formula & symmetry & system & functional & remark & result \\
\hline
Sc2Ga4AlInO12 & C2 & - & LDA & doubtful: it includes the strain energy of another functional's geometry & energy of mixing from ScGa2AlO6 and ScGa2InO6 in the C2/c structure 15.28 meV/atom \\
Ti$_{2}$Fe$_{3}$Pt$_{4}$ intermetallic & C2/m, no. 12 & - & HSE06 & doubtful: it includes the strain energy of another functional's geometry & formation energy -0.7 eV per atom \\
Pb4 S4 Sn1 Te1(11$\bar{2}$0) slab & R3m, no. 160 & thickness t = 8.5 Å & r2SCAN & doubtful: the cells may differ in a second way, such as a distortion that only some of them made, so their differences needn't come from the stated change & electron affinity 3.2 eV \\
Ta2Nb2Ru5Co & Cm & - & PET-OMat-S (machine-learned potential) & - & bulk modulus 242 GPa \\